DFT results

ordered PbZr₀.₄Ti₀.₆O₃ in Pmm2, n-type carriers by r2SCAN + spin-orbit coupling → Seebeck coefficient at 600 K (doping 1e+18 per cm³) -702 μV/K, Seebeck coefficient at 600 K (doping 1e+19 per cm³) -503 μV/K, Seebeck coefficient at 600 K (doping 1e+20 per cm³) -304 μV/K, Seebeck coefficient at 600 K (doping 1e+21 per cm³) -99 μV/K
Cs4AuBr7 in C2/m by r2SCAN+rVV10 → field gradient Vzz (Au) -26.2 ×10²¹ V/m², field gradient's asymmetry (Au) 0.27, quadrupole coupling size (Au) 347 MHz, highest NQR line (Au) 175 MHz
Co₇Rh in P6̄m2 by r2SCAN + spin-orbit coupling → orbital moments (spins along c, Rh) 0.052 μB, orbital moments (spins along a, Rh) 0.050 μB
MoIBr3 in C2/m by r²SCAN → Curie temperature 185 K, mean field temperature 242 K, Curie Weiss temperature 242 K, magnon bandwidth 100 meV, spin wave stiffness 360 meV Å², exchange stiffness 1.9 pJ/m
LaCoPO (lanthanum cobalt oxyphosphide) in P4/nmm by GGA-PBEsol → states at Fermi level (carriers by spin, minority) 0.10 per eV per atom
Sr2Al2SiO7 in P21 by r²SCAN (remark: signs depend on the cell's orientation) → Pockels coefficient (r52) -0.09 pm/V
Sr₅In₂As in I4/mcm by r²SCAN → magnetic moment 0.0 μB per atom
Ba₆IrS₂I₃ in C2/m by r2SCAN+rVV10 → energy above hull 4 meV/atom, cohesive energy 4.31 eV/atom, density 5.30 g/cm³, formation energy with spin-orbit coupling -1.679 eV/atom
NbMn₂Pd₉ in P4/mmm by r2SCAN + spin-orbit coupling → orbital moments (spins along c, Mn) 0.016 μB, orbital moments (spins along a, Mn) 0.015 μB
ordered Ba₀.₁₂₅Sr₀.₈₇₅MoO₃ in P2 by r2SCAN+U shifted to the HSE06 gap → refractive index at 589 nm 2.26
Zn₃Sb₄O₆F₆ in I4̄3m, holes in the valence band by HSE06 + spin-orbit coupling → Seebeck coefficient at 300 K (doping 1e+18 per cm³) 738 μV/K, Seebeck coefficient at 300 K (doping 1e+19 per cm³) 540 μV/K, Seebeck coefficient at 300 K (doping 1e+20 per cm³) 343 μV/K, Seebeck coefficient at 300 K (doping 1e+21 per cm³) 156 μV/K
MnPdPt₂ in P4/mmm by r²SCAN → quadrupole coupling size (Pd) 20.0 MHz, highest NQR line (Pd) 6.00 MHz, field gradient Vzz (Pt) -2.76 ×10²¹ V/m², field gradient's asymmetry (Pt) 0.40
Pb₂PdUS₅ in Cmc2₁ by r²SCAN → formation energy with spin-orbit coupling -0.867 eV/atom, states at Fermi level with spin-orbit coupling 0.21 per eV per atom
tetragonal BTO, point defect Co(Ti) by r2SCAN with HSE06 band edges (remark: By its imaginary polar vibration the perfect crystal would distort at 0 K, and these numbers are for the undistorted form) → zero phonon line (hole capture at charge -2) 1.66 eV, relaxation energy (hole capture at charge -2) 0.74 eV, mean phonon energy (hole capture at charge -2) 68 meV, lower bound on the Huang Rhys factor (hole capture at charge -2) 10.9, classical barrier to nonradiative capture (hole capture at charge -2) 0.29 eV, emission peak if radiative (hole capture at charge -2) 0.92 eV
Ni6Rh2Pt in C2/m by r²SCAN → field gradient Vzz (Pt) 5.70 ×10²¹ V/m², field gradient's asymmetry (Pt) 0.44
Ga₂P₃O₉F₃ in P6₃/m, at 300 K by r²SCAN → lattice thermal conductivity 2.0 W/(m K), isotopically pure lattice thermal conductivity 2.0 W/(m K), lattice thermal conductivity in 100 nm grains 1.7 W/(m K), lattice thermal diffusivity 0.93 mm²/s, heat capacity weighted anharmonic linewidth percent of frequency 2.8
LaV₂Ir₂ in I4/mmm, 193Ir Mössbauer effect by r²SCAN → quadrupole splitting (Ir) -3.50 mm/s, field gradient Vzz (Ir) -22.7 ×10²¹ V/m², field gradient's asymmetry (Ir) 0.00
Hf₃O₃N₂ in Cm by r2SCAN with HSE06 band edges → p type limit above valence band 2.31 eV, n type limit below conduction band 1.84 eV
Ca₂AuGa₃ in Fmmm by r²SCAN → field gradient Vzz (Au) 41.0 ×10²¹ V/m², field gradient's asymmetry (Au) 0.05, quadrupole coupling size (Au) 543 MHz, highest NQR line (Au) 272 MHz
Zr₃FeRu₂ in P4/mmm by r2SCAN + spin-orbit coupling → magnetic anisotropy constant -0.058 MJ/m³, magnetic anisotropy energy -0.037 meV per magnetic atom
BiCu₂NpO₂S₂ in P4mm by r²SCAN → magnetic moment 0.5 μB per atom
La₄AuTe₃ in Cmmm by r2SCAN+rVV10 → field gradient Vzz (Au) -22.6 ×10²¹ V/m², field gradient's asymmetry (Au) 0.88, quadrupole coupling size (Au) 299 MHz, highest NQR line (Au) 168 MHz
PbHg₃F₈ in Pm3̄m by r²SCAN → field gradient Vzz (Hg) -1.57 ×10²¹ V/m², field gradient's asymmetry (Hg) 0.00, quadrupole coupling size (Hg) 14.6 MHz, highest NQR line (Hg) 7.32 MHz
zircon (ZrSiO₄), La(Zr)–La(Zr) by HSE (remark: shallow levels aren't counted) → lowest stable charge -2 e
film of β-W (111) on rhombohedral KTbS₂ (0001) by r2SCAN+rVV10 with HSE06 band edges (remark: this method failed a lab check: a barrier's change between two metals on one substrate; 4f levels left out) → electron barrier 2.83 eV, hole barrier 0.32 eV
Co₂AuGe₄ in R3̄m by r²SCAN → quadrupole coupling size (Au) 432 MHz, highest NQR line (Au) 216 MHz
MgSO₄ (magnesium sulphate) in Cmcm, vanadium substitutional on Mg by r2SCAN with HSE06 band edges → zero phonon line (electron capture at charge +1) 4.51 eV, relaxation energy (electron capture at charge +1) 1.14 eV, mean phonon energy (electron capture at charge +1) 101 meV, lower bound on the Huang Rhys factor (electron capture at charge +1) 11.2, classical barrier to nonradiative capture (electron capture at charge +1) 2.51 eV, emission peak if radiative (electron capture at charge +1) 3.37 eV
Li4TaNb3O12 in R3, Ti on Ta's site, in the growth that favours it most by r2SCAN with HSE06 band edges → formation energy with Fermi level at valence band top (charge +3) -1.99 eV, formation energy with Fermi level at valence band top (charge +2) -0.90 eV
CeCdSn₂ in P4/mmm by r²SCAN → lowest plasmon 12.90 eV
Ba₃MoO₆ in P2₁/c, holes in the valence band by HSE06 + spin-orbit coupling (remark: The holes are so heavy that they may hop rather than move in bands, which the calculation assumes) → highest power factor over relaxation time (900 K) 16 ×10¹⁰ W/(m K² s)
NiAgAu in P4/nmm by r²SCAN → field gradient Vzz (Au) 0.86 ×10²¹ V/m², field gradient's asymmetry (Au) 0.00, quadrupole coupling size (Au) 11.4 MHz, highest NQR line (Au) 5.72 MHz
Ni₁₄CuIn in Amm2 by r2SCAN + spin-orbit coupling → magnetic anisotropy constant 0.32 MJ/m³, magnetic anisotropy energy 0.025 meV per magnetic atom, magnetic anisotropy field 1.4 T, magnetic hardness parameter 1.08, bound on the energy product 68 kJ/m³